Simulation summary

Crystal; Symmetry; System; Theory; Result; observed
orthorhombic K2ZnCH6; Pnma; -; r2SCAN meta-GGA; E_form -0.26 eV/atom; -
cubic Li2MgGa; F-43m; -; r2SCAN meta-GGA; "r2SCAN logarithmically averaged phonon energy ħω_log 17.3 meV; intrinsic London penetration depth calculated with r²SCAN 36 nm; ξ_clean (r²SCAN) 8309 nm; r2SCAN product λ⟨ω²⟩ of EPC constant and mean square phonon frequency 221 meV²"; -
orthorhombic YRu2OsB2; Cmmm; -; r2SCAN meta-GGA; theoretical bandgap 0.00 eV; -
NbSeCl; R3m; gap: own, wavelength: 589, thickness: 500; r2SCAN meta-GGA; "theoretical absorption onset relative to the band gap 0.28 eV; theoretical Kane energy at the minimum direct band gap 0.66 eV; difference in optical absorption threshold between polarizations 0.14 eV; α(589 nm) 29.41 per μm; photovoltaic efficiency limit for an absorber thickness of 500 nm 24.5 %; refractive index at a wavelength of 589 nm 4.02"; -
NaCl-type ytterbium(II) sulfide; -; -; HSE06 hybrid DFT; theoretical bandgap 1.04 eV; optical gap = 0.98 eV (optical spectroscopy)
cubic Lu2Si2O7 (lutetium disilicate); Fd-3m; -; r2SCAN meta-GGA; static k value 17.2; -
Lu2RhIn8; P4/mmm; -; r2SCAN meta-GGA; E_form -0.46 eV/atom; -
parascandolaite (potassium trifluoromagnesate); -; -; r2SCAN meta-GGA; "direction-averaged CLTE at 300 K (full QHA with r2SCAN) 19.8 ×10⁻⁶ K⁻¹; r²SCAN fraction of the positive part of CTE(300 K) compensated by modes with γi < 0 0.0 %"; -
hexagonal LiYSn; P6_3mc; -; HSE06 hybrid DFT; magnetic moment 0.00 μB/atom; -
tetragonal TcCoSi; P4/nmm; -; a learned potential, harmonic, on a structure that the potential relaxed and DFT didn't; "lowest Γ-point optical phonon frequency from a machine-learned potential (negative if imaginary) 180 cm^-1; maximum phonon frequency at Γ from a machine-learned interatomic potential (no NAC) 435 cm^-1; MLIP-predicted frequency of the softest cell-doubling mode (negative for an unstable mode) -40 cm^-1; MLIP minimum phonon frequency ω_min (negative if imaginary, otherwise 0) -40 cm^-1; MLIP maximum phonon frequency 451 cm^-1"; -
rhombohedral LiMnSb; R-3m; -; r2SCAN meta-GGA; magnetic moment 0.00 μB/atom; -
monoclinic Hg2Si2O5; C2; -; r2SCAN meta-GGA; E_form -2.08 eV/atom; -